DFT results

We ran r²SCAN on YMgZn (space group No. 62) and found that its wavelength of the dip in reflectivity is 620 nm and its reflectance at the dip minimum is 48 %.
When Ag3Br3F (space group No. 63) is calculated with r2SCAN+rVV10, the wavelength of the dip in reflectivity is 500 nm and the reflectance at the dip minimum is 6 %.
We ran r²SCAN on CaScSn (space group P4/nmm) and found that its wavelength of the dip in reflectivity is 580 nm and its reflectance at the dip minimum is 42 %.
When La2SnGe (space group P21/m) is calculated with r²SCAN, the wavelength of the dip in reflectivity is 480 nm and the reflectance at the dip minimum is 44 %.